chlorotrifluorosilane (SiClF3) in R3m, no. 160 by DD-r²SCANH -> DD-r²SCANH direct–fundamental gap difference Eg,dir − Eg 0.05 eV
RbAlMo2O8 in P-3m1 by DD-r²SCANH with spin-orbit coupling -> DD-r²SCANH direct–fundamental gap difference Eg,dir − Eg 0.00 eV
MgCd2WO6 (magnesium cadmium tungsten oxide) in R3, no. 146 by DD-r²SCANH with spin-orbit coupling -> DD-r²SCANH direct–fundamental gap difference Eg,dir − Eg 0.16 eV
RbBr7 (rubidium bromide) in R-3m, no. 166 by DD-r²SCANH with spin-orbit coupling -> DD-r²SCANH direct–fundamental gap difference Eg,dir − Eg 0.00 eV
Ba3Bi2TeO9 in P-3c1, no. 165 by DD-r²SCANH with spin-orbit coupling -> DD-r²SCANH direct–fundamental gap difference Eg,dir − Eg 0.16 eV
KAlO2 in Fd-3m by DD-r²SCANH -> DD-r²SCANH direct–fundamental gap difference Eg,dir − Eg 0.00 eV
TlAgSe in Pnma by DD-r²SCANH with spin-orbit coupling -> DD-r²SCANH direct–fundamental gap difference Eg,dir − Eg 0.08 eV
NaLaTiO4 (sodium lanthanum titanium oxide) in Ama2, no. 40 by DD-r²SCANH with spin-orbit coupling -> DD-r²SCANH direct–fundamental gap difference Eg,dir − Eg 0.13 eV